ZrSi2 [Cmcm], C49 structure, axes c < a < b, in tension along [010], other stresses relaxed
functional: r2SCAN meta-GGA
distance between the Zr-Si neighbours that the load stretches most (at 0% tensile strain): 2.981 Å
distance between the Zr-Si neighbours that the load stretches most (at 1% tensile strain): 2.995 Å
distance between the Zr-Si neighbours that the load stretches most (at 2.5% tensile strain): 3.018 Å
distance between the Zr-Si neighbours that the load stretches most (at 5% tensile strain): 3.058 Å
distance between the Zr-Si neighbours that the load stretches most (at 7.5% tensile strain): 3.103 Å
distance between the Zr-Si neighbours that the load stretches most (at 10% tensile strain): 3.151 Å